According to ωB97M-V/C-PCM//B3LYP-D4, the combined attack of HF and H3O⁺ on a GeH2(OH)-SiH3 cluster representing SiGe with Ge–Si bond rupture in aqueous medium (3 extra explicit H2O, [preassociated etchant] = 1 M, associative alternative to the lowest-energy path found) (remark: this method missed its lab check; ωB97M-V's barriers for Ge and SiGe are far above those from measured etch rates) has an effective activation Gibbs energy at 25 °C (maximum rise above the lowest preceding minimum, reactants included) of 173.5 kJ mol⁻¹. According to LC-ωPBE-D3(BJ)/SMD//B3LYP-D4, H2O2 cleavage of the In-N bond in InF2(H2O)-NHIn(OH)2(H2O), a cluster model of InN, in aqueous solution, with the O-O bond of H2O2 left intact (+3 explicit H₂O, c(etchant) = 1 mol/L, metal first coordinates the entering group, alternative to the most favorable path found) (remark: this method missed its lab check; the metal has fewer neighbors than in many solids, so may react far more easily than its film; the metal may hold too few waters; ωB97M-V's barriers on metals are below measured ones; forms with a further bridge, which can be much lower, were left out) has an effective activation Gibbs energy at 25 °C (maximum rise above the lowest preceding minimum, reactants included) of 73.6 kJ mol⁻¹. According to r2SCAN-D4/SMD//B3LYP-D4, the aqueous cleavage of the Si-O bond of Si(OH)3-OSi(OH)3 (a cluster model of SiO2) by acid hydrolysis with H3O⁺ (6 further explicit waters, etchant at 1 mol/L, an alternative to the lowest path found, associative path) (remark: this method missed its lab check; probably too high, as the hydronium must stay beside the bond) has an effective activation Gibbs energy at 25 °C (maximum rise above the lowest preceding minimum, reactants included) of 71.6 kJ mol⁻¹. According to ωB97M-V/SMD//B3LYP-D4, the aqueous cleavage of the Si-O bond of Si(CH3)(OH)2-OSi(OH)3 (a cluster model of a low-k organosilicate) by HF2⁻ with NH4⁺ (3 further explicit waters, etchant at 1 mol/L, its parts already together, an alternative to the lowest path found, associative path) (remark: this method missed its lab check) has an effective activation Gibbs energy at 25 °C (maximum rise above the lowest preceding minimum, reactants included) of 57.9 kJ mol⁻¹. According to r2SCAN-D4/SMD//B3LYP-D4, the aqueous cleavage of the Si-N bond of Si(NHSiH3)(NH2)2-NH2 (a cluster model of silicon nitride) by H3PO4 (3 further explicit waters, etchant at 1 mol/L, associative path) (remark: this method missed its lab check; ωB97M-V's Si-N barriers are far below those from measured etch rates) has a Δ‡G at 25 °C (greatest increase from the reactants or any preceding local minimum, counting those off the path) of 38.3 kJ mol⁻¹. At the r2SCAN-D4/SMD//B3LYP-D4 level, Si-O bond breaking in Si(CH2CH2CF3)(CH3)2-OSiH3 by acid hydrolysis with aqueous H3O⁺, as a cluster model of a silylated oxide or low-k film (3 extra explicit H2O, [etchant] = 1 M, direct, adduct-free alternative to the lowest pathway found) (remark: this method missed its lab check; probably too high, as the hydronium must stay beside the bond) shows an effective activation Gibbs energy at 25 °C (maximum rise above the lowest preceding minimum, reactants included) of 115.2 kJ mol⁻¹. According to ωB97M-V/C-PCM//B3LYP-D4, Si(OH)3-H Si-H oxidation by H2O2 with HCl, aqueous (stepwise oxidation mechanism, with 3 additional explicit waters, etchant as a preformed complex at 1 M) (remark: this method missed its lab check) has an effective activation Gibbs energy at 25 °C (maximum rise above the lowest preceding minimum, reactants included) of 105.4 kJ mol⁻¹ and a log10 of the pseudo-first-order Eyring rate constant per bond in s⁻¹ at 25 °C and 1 mol/L preassociated etchant of -5.7. At the PBE0-D3(BJ)/SMD//B3LYP-D4 level, the aqueous cleavage of the Si-C bond of Si(OH)F2-CH2SiH3 (a cluster model of SiC or SiCO) by HF with H3O⁺ (3 further explicit waters, etchant at 1 mol/L, its parts already together, associative path) (remark: this method missed its lab check) shows an effective activation Gibbs energy at 25 °C (maximum rise above the lowest preceding minimum, reactants included) of 148.7 kJ mol⁻¹ and a log10 of the pseudo-first-order Eyring rate constant per bond in s⁻¹ at 25 °C and 1 mol/L preassociated etchant of -13.3. According to LC-ωPBE-D3(BJ)/SMD//B3LYP-D4, the aqueous cleavage of the Si-O bond of Si(OH)2-O in the ring Si(OH)2O(SiH2O) (a cluster model of strained SiO2) by HF2⁻ with NH4⁺ (3 extra explicit H2O, [preassociated etchant] = 1 M, associative mechanism) (remark: this method missed its lab check) has an effective activation Gibbs energy at 25 °C (maximum rise above the lowest preceding minimum, reactants included) of 29.2 kJ mol⁻¹ and a log10 of the pseudo-first-order Eyring rate constant per bond in s⁻¹ at 25 °C and 1 mol/L preassociated etchant of 7.7. According to r2SCAN-D4/SMD//B3LYP-D4, the aqueous cleavage of the Si-Si bond of SiH2(SiH3)-SiH3 (a cluster model of silicon) by OH⁻ (4 further explicit waters, etchant at 1 mol/L, associative path) (remark: this method missed its lab check) has an effective activation Gibbs energy at 25 °C (maximum rise above the lowest preceding minimum, reactants included) of 62.5 kJ mol⁻¹ and a log10 of the Eyring rate constant per bond (s⁻¹) at 25 °C and 1 M etchant of 1.8. According to PBE0-D3(BJ)/SMD//B3LYP-D4, HF2⁻-induced cleavage of the Sn-O bond in the Sn(OH)3-OSn(OH)2CH3 cluster model of a tin-oxo resist, in aqueous solution (3 extra explicit H2O, [etchant] = 1 M, incoming ligand coordinates to the metal first) (remark: this method missed its lab check; the metal has fewer neighbors than in many solids, so may react far more easily than its film; the metal may hold too few waters; ωB97M-V's barriers on metals are below measured ones; forms with a further bridge, which can be much lower, were left out) has an effective activation Gibbs energy at 25 °C (maximum rise above the lowest preceding minimum, reactants included) of 42.4 kJ mol⁻¹ and a log10 of the Eyring rate constant per bond (s⁻¹) at 25 °C and 1 M etchant of 5.4. According to r2SCAN-D4/SMD//B3LYP-D4, the aqueous cleavage of the Si-N bond of Si(OSiH3)(NH2)2-NHSiH3 (a cluster model of silicon oxynitride) by HF2⁻ with NH4⁺ (3 further explicit waters, etchant at 1 mol/L, its parts already together, an alternative to the lowest path found, associative path) (remark: this method missed its lab check; ωB97M-V's Si-N barriers are far below those from measured etch rates) has an effective activation Gibbs energy at 25 °C (maximum rise above the lowest preceding minimum, reactants included) of 71.8 kJ mol⁻¹. According to PBE0-D3(BJ)/SMD//B3LYP-D4, B-N bond hydrolysis of B(NH2)(OH)-NHB(NH2)2 (BN cluster model) in water with H3PO4 assistance (associative attack at 1 molar etchant, with 3 more water molecules included explicitly) (remark: this method missed its lab check; probably overstates the barrier, as another protonated group would leave first) has an effective activation Gibbs energy at 25 °C (maximum rise above the lowest preceding minimum, reactants included) of 32.2 kJ mol⁻¹ and a log10 of the Eyring rate constant per bond (s⁻¹) at 25 °C and 1 M etchant of 7.2. At the ωB97M-V/SMD//B3LYP-D4 level, the Si–N scission of a water-solvated silicon nitride cluster (Si(NHSiH3)F2-NHSiH3) by H3PO4 in combination with the H3O⁺ cation (3 extra explicit H2O, [preassociated etchant] = 1 M, associative mechanism) (remark: this method missed its lab check; ωB97M-V's Si-N barriers are far below those from measured etch rates) shows an effective activation Gibbs energy at 25 °C (maximum rise above the lowest preceding minimum, reactants included) of 50.6 kJ mol⁻¹ and a log10 of the pseudo-first-order Eyring rate constant per bond in s⁻¹ at 25 °C and 1 mol/L preassociated etchant of 3.9. According to ωB97M-V/C-PCM//B3LYP-D4, the aqueous oxidation of the Si-Si bond of SiF3-SiH3 (a cluster model of silicon) by H2O2 with F⁻ (3 further explicit waters, etchant at 1 mol/L, its parts already together, an alternative to the lowest path found, multistep oxidation) (remark: this method missed its lab check) has an effective activation Gibbs energy at 25 °C (maximum rise above the lowest preceding minimum, reactants included) of 38.7 kJ mol⁻¹. At the ωB97M-V/C-PCM//B3LYP-D4 level, the aqueous oxidation of the Si-Sn bond of SiF3-SnH3 (a cluster model of SiGeSn) by HO2⁻ (3 further explicit waters, etchant at 1 mol/L, a third alternative to the lowest path found, multistep oxidation) (remark: this method missed its lab check; rough, as a constrained structure stands in for a saddle) shows an effective activation Gibbs energy at 25 °C (maximum rise above the lowest preceding minimum, reactants included) of 39.4 kJ mol⁻¹. At the r2SCAN-D4/SMD//B3LYP-D4 level, the aqueous-phase oxidation of Si(SiH3)2F-SiH3 (a model cluster for silicon) by ClO⁻ at the Si-Si bond (1 M etchant, +3 explicit H2O, multi-step oxidation) (remark: this method missed its lab check; rough, as its top isn't a saddle; only the oxidant's O transfer was searched, and its Cl transfer may be much faster) shows an effective activation Gibbs energy at 25 °C (maximum rise above the lowest preceding minimum, reactants included) of 35.5 kJ mol⁻¹ and a log10 of the Eyring rate constant per bond (s⁻¹) at 25 °C and 1 M etchant of 6.6. According to PBE0-D3(BJ)/SMD//B3LYP-D4, H3PO4-mediated Ti–O bond scission in the TiO2 model cluster Ti(OH)3-OTi(OH)3 in water (2 extra explicit H2O, [etchant] = 1 M, incoming ligand coordinates to the metal first) (remark: this method missed its lab check; B3LYP-D4 and ωB97M-V disagree, so the saddle may be misplaced; the metal has fewer neighbors than in many solids, so may react far more easily than its film; the metal may hold too few waters; ωB97M-V's barriers on metals are below measured ones; forms with a further bridge, which can be much lower, were left out) has a Δ‡G at 25 °C (greatest increase from the reactants or any preceding local minimum, counting those off the path) of 55.9 kJ mol⁻¹ and a log10 of the Eyring rate constant per bond (s⁻¹) at 25 °C and 1 M etchant of 3.0. At the LC-ωPBE-D3(BJ)/SMD//B3LYP-D4 level, Si–O bond cleavage in Si(OH)2F-OSi(OH)3 (a cluster model of SiO2) by HF2⁻ in aqueous solution (2 additional explicit waters, etchant concentration 1 mol/L, associative mechanism, alternative to the lowest-energy path located) (remark: this method missed its lab check) shows an effective activation Gibbs energy at 25 °C (maximum rise above the lowest preceding minimum, reactants included) of 48.6 kJ mol⁻¹. According to r2SCAN-D4/SMD//B3LYP-D4, the aqueous cleavage of the Ge-O bond of Ge(OH)3-OSiH3 (a cluster model of SiGe's oxide) by HF (no further explicit waters, etchant at 1 mol/L, associative path) (remark: this method missed its lab check) has an effective activation Gibbs energy at 25 °C (maximum rise above the lowest preceding minimum, reactants included) of 71.9 kJ mol⁻¹ and a log10 of the Eyring rate constant per bond (s⁻¹) at 25 °C and 1 M etchant of 0.2. According to LC-ωPBE-D3(BJ)/SMD//B3LYP-D4, Sn–O bond cleavage in Sn(OH)3-OSn(OH)3 (a cluster model of SnO2) by OH⁻ in aqueous solution (hydrolysis in 1 M etchant with 3 extra explicit solvent waters) (remark: this method missed its lab check; the metal has fewer neighbors than in many solids, so may react far more easily than its film; the metal may hold too few waters; ωB97M-V's barriers on metals are below measured ones; forms with a further bridge, which can be much lower, were left out) has an effective activation Gibbs energy at 25 °C (maximum rise above the lowest preceding minimum, reactants included) of 45.9 kJ mol⁻¹ and a log10 of the Eyring rate constant per bond (s⁻¹) at 25 °C and 1 M etchant of 4.7. At the PBE0-D3(BJ)/SMD//B3LYP-D4 level, the reaction of OH⁻ with the SiGe oxide model cluster Ge(OH)3-OSiH3 in water that breaks the Ge–O bond (associative attack at 1 molar etchant, with 2 more water molecules included explicitly) (remark: this method missed its lab check) shows an effective activation Gibbs energy at 25 °C (maximum rise above the lowest preceding minimum, reactants included) of 38.2 kJ mol⁻¹ and a log10 of the Eyring rate constant per bond (s⁻¹) at 25 °C and 1 M etchant of 6.1. At the ωB97M-V/C-PCM//B3LYP-D4 level, H3PO4-mediated Sn–O bond scission in the SnO2 model cluster Sn(OH)2F-OSn(OH)3 in water (3 extra explicit H2O, [etchant] = 1 M, incoming ligand coordinates to the metal first) (remark: this method missed its lab check; rough, as its top isn't a saddle; the metal has fewer neighbors than in many solids, so may react far more easily than its film; the metal may hold too few waters; ωB97M-V's barriers on metals are below measured ones; forms with a further bridge, which can be much lower, were left out) shows an effective activation Gibbs energy at 25 °C (maximum rise above the lowest preceding minimum, reactants included) of 76.6 kJ mol⁻¹ and a log10 of the Eyring rate constant per bond (s⁻¹) at 25 °C and 1 M etchant of -0.6. At the PBE0-D3(BJ)/SMD//B3LYP-D4 level, the aqueous oxidation of the Ga-P bond of Ga(OH)2(H2O)-PH2 (a cluster model of GaP) by H2O2 (4 further explicit waters, etchant at 1 mol/L, multistep oxidation) (remark: this method missed its lab check; the metal has fewer neighbors than in many solids, so may react far more easily than its film; the metal may hold too few waters; ωB97M-V's barriers on metals are below measured ones) shows an effective activation Gibbs energy at 25 °C (maximum rise above the lowest preceding minimum, reactants included) of 96.4 kJ mol⁻¹ and a log10 of the Eyring rate constant per bond (s⁻¹) at 25 °C and 1 M etchant of -4.1.